- monoclinic YFe<sub>10</sub>Si<sub>2</sub> [No. 12]: DFT-r2SCAN net spin moment 1.86 μB per atom; vs observed: YFe10Si2 (ThMn12 type, I4/mmm): saturation moment per atom = 1.004 μB (293 K)
- tetragonal Nb<sub>3</sub>Se<sub>2</sub> [No. 139]: r²SCAN+D4 Wulff shape elongation 1, flatness of the Wulff polyhedron 6.29, percentage area of the main crystallographic form in the equilibrium habit 74 %, mean surface energy of the equilibrium morphology 0.44 J m-2, E<sub>form</sub> (5 nm NP) -0.613 eV atom⁻¹, sphericity of the equilibrium crystal shape 0.57
- MgS [F-43m]: DD-RSH-CAM computed E<sub>gap</sub> 5.60 eV
- tetragonal AgZn<sub>2</sub>GaSe<sub>4</sub> [No. 121]: HSE06 with spin-orbit coupling where it matters, at 300 K hole density-of-states effective mass (HSE06) 0.79 mₑ
- Sc3AlB [Pm-3m], (221) surface: DFT-r2SCAN surface energy per unit area 1.58 J m-2
- CaAl2Si2 [P-3m1], (0001) surface: DFT-r2SCAN surface energy per unit area 0.90 J m-2
- tetragonal Cd<sub>2</sub>SnSiP<sub>4</sub> [No. 82]: DFT-r2SCAN volume 23.3 Å³/atom
- TaMoN2 [Pmmn], (101) surface: DFT-r2SCAN surface energy per unit area 1.93 J m-2
- triclinic CaMg<sub>3</sub>Cr<sub>8</sub>F<sub>48</sub> [No. 2]: r²SCAN+U+rVV10 volumetric mass density 3.29 g/cm³, energy relative to the most stable decomposition products 2 meV per atom
- monoclinic Ag<sub>2</sub>InAlO<sub>4</sub> [No. 10]: DFT-r2SCAN volume 12.8 Å³/atom
- orthorhombic AgIn<sub>3</sub>As<sub>2</sub>Se<sub>2</sub> [No. 42]: r²SCAN+rVV10 volume 27.9 Å³/atom
- orthorhombic La<sub>2</sub>ZrO<sub>5</sub> [No. 62]: r²SCAN+rVV10, from the elastic constants longitudinal elastic wave velocity of the polycrystalline aggregate 5.82 km/s, v<sub>t</sub> (polycrystal) 3.06 km/s, Debye temperature (T<sub>D</sub>) derived from the elastic tensor 400 K